First-principles data

We ran r2SCAN on AlPd14Hf in P4/mmm and found that its mean density of states in a window of roughly ±0.4 eV centred on E_F is 0.910 states/eV per atom.
We ran HSE06 on Sb substituting for As in Pt5NiAs in Pmmm (1 in 4) (remark: doubtful: the run may have ended in a false, metastable or unconverged electronic or spin state) and found that its mean density of states in a window of roughly ±0.4 eV centred on E_F is 0.346 states/eV per atom and its maximum local spin moment is 1.613 μB.
We ran v2-sregTM on a neutral Ba vacancy in BaAgAl3 in I4mm (25-atom cell) and found that its mean density of states in a window of roughly ±0.4 eV centred on E_F is 0.462 states/eV per atom.
We ran PBEsol on a neutral zinc-site vacancy (VZn) (5-fold site) in GaZn3Au4Ba2 in P-4m2 (cell size N_atoms = 30) and found that its mean density of states in a window of roughly ±0.4 eV centred on E_F is 0.450 states/eV per atom.
When sulfur-site bromine (BrS) (site 3 of 3) in AlTiLa3S7 in P63 (1/14 substitution) is calculated with PBEsol, the mean density of states in a window of roughly ±0.4 eV centred on E_F is 0.289 states/eV per atom, the net magnetic moment of the simulation cell (spin only) is 4.418 μB and the maximum local spin moment is 1.151 μB.
We ran r2SCAN on Ni4CaO8 in R-3m and found that its mean density of states in a window of roughly ±0.4 eV centred on E_F is 0.292 states/eV per atom, its spin polarisation near the Fermi level is 13.07 % and its maximum local spin moment is 1.685 μB.
We ran HSE06 on oxygen-site chlorine (ClO) in Y4O in Pm-3m (1/8 substitution) and found that its mean density of states in a window of roughly ±0.4 eV centred on E_F is 1.024 states/eV per atom.
We ran WC on Sn2Rh3Sc2 in R3m and found that its mean density of states in a window of roughly ±0.4 eV centred on E_F is 0.441 states/eV per atom.